Computed values

[HSE06 hybrid DFT] chromium titanium germanide (CrTi2Ge2) (P4/mbm, No. 127), Zr_Ti center, 1 out of 12: substitution energy = -0.1 eV
[PET-OMat-S (machine-learned potential)] barium platinum phosphide (BaPt2P) (I4_1/amd, No. 141), Se_P center, 1 out of 8: substitution energy = 0.2 eV
[SevenNet-0 (machine-learned potential)] YRh5SnP2 (P4/mmm), Si substituting for Sn, 1 in 4: substitution energy = 0.0 eV
[rVV10] platinum telluride (PtTe) (R-3m, No. 166), Zn_Pt center, 1 out of 14: substitution energy = 0.7 eV
[HSE06 hybrid DFT] Sc2Ir2O7 (Fd-3m), V substituting for Ir, 1 in 8 (remark: doubtful: the cells may be in different spin or electronic states, so their differences needn't come from the stated change): substitution energy = -7.5 eV
[HSE06 hybrid DFT] intermetallic CaAgZn4 (F-43m, No. 216), Sr_Ca center, 1 out of 4: substitution energy = 0.4 eV
[PET-MAD-S 1.6 (machine-learned potential)] Ga2Al4AsSb5 (C2, No. 5), Ge_Sb center (site 2 of 5), 1 out of 15: substitution energy = 0.7 eV
[DFT (PBEsol)] WC-type NbN, Lu_Nb center, 1 out of 18: substitution energy = 0.7 eV
[BEEF-vdW] wakefieldite (YVO4), Se_V center, 1 out of 6 (remark: doubtful: it includes the strain energy of another functional's geometry): substitution energy = 7.8 eV
[HSE06 hybrid DFT] Fr2KAlCl6 (Fm-3m), Sr substituting for K, 1 in 4 (remark: doubtful: it includes the strain energy of another functional's geometry): substitution energy = 1.3 eV
[PET-OMat-S+D3(BJ) (machine-learned potential)] 1T-SnSe2, Te_Se center, 1 out of 18: substitution energy = 0.5 eV
[rVV10] 2H-NbS2 (P6_3/mmc, No. 194), C_S center, 1 out of 16: substitution energy = 2.8 eV